Computed values

Formula  System  Method  Remark  Hirshfeld charge on the Rh in the product [e]
gas-phase oxidative addition Rh(MeCp) + SiH4 → RhH(MeCp)(SiH3)  -  ωB97X-D3(BJ)  a species has a lower isomer  0.24
gas-phase oxidative addition of SiHCl3 to Rh(CH2CHCH2)(CO) to form RhH(CH2CHCH2)(SiCl3)(CO)  -  ωB97X-D3(BJ)  the bond is only partly broken in the product  0.20
gas-phase oxidative addition Rh(EtCp)(CO) + HF → RhH(EtCp)F(CO)  -  ωB97X-D3(BJ)  -  0.37
gas-phase oxidative addition Rh(hfac)(CO)2 + SiH2Cl2 → Rh(SiH2Cl)(hfac)Cl(CO)2  hfac: hexafluoroacetylacetonate  ωB97X-D3(BJ)  a species has a lower, rearranged form  0.35
gas-phase oxidative addition Rh(C2H4)Cp + H2S → RhH(C2H4)Cp(SH)  -  ωB97X-D3(BJ)  -  0.35
gas-phase oxidative addition Rh(MeCp) + PH3 → RhH(MeCp)(PH2)  -  ωB97X-D3(BJ)  -  0.20